First-principles data

compound; space group; system; theory; remark; result
hexagonal Ba1 Tl2; #194; +1.5% (0001) biaxial strain; PBE; doubtful; density of states within about 0.2 eV of the Fermi energy 0.184 states/eV per atom
orthorhombic ordered PdSn₀.₅Ge₀.₅; #31; [100] axis strained uniaxially by -3%; r2SCAN; -; "density of states within about 0.2 eV of the Fermi energy 0.233 states/eV per atom; uniaxial stress σ (positive in tension) -1.533 GPa"
rhombohedral As1 Ga1 In1 Sb1; #160; -; PBE; -; density of states within about 0.2 eV of the Fermi energy 0.106 states/eV per atom
rhombohedral ordered Sn₀.₁Ge₀.₇Si₀.₂; #160; +2.25% (0001) biaxial strain; vdW-DF; doubtful; density of states within about 0.2 eV of the Fermi energy 0.032 states/eV per atom